Simulation summary

formula  symmetry  functional  volume-normalised absorption cross-section of a small spherical particle in water over 400–700 nm [μm²/μm³]  volume-normalised absorption cross-section of a small spherical particle in water over 700–1350 nm [μm²/μm³]
La4AgGa  No. 124  DFT-r2SCAN  19  3.6